Simulation summary

r2SCAN predicts that Mg6Sn3Bi [Cmc2_1] has a maximum ρλ over the transport axes of 89.1 ×10⁻¹⁶ Ω m². r²SCAN+rVV10 gives Ni2FeSe3 [P21/m] a maximum ρλ over the transport axes of 52.0 ×10⁻¹⁶ Ω m² and a transport spin polarization P_t of 41 %.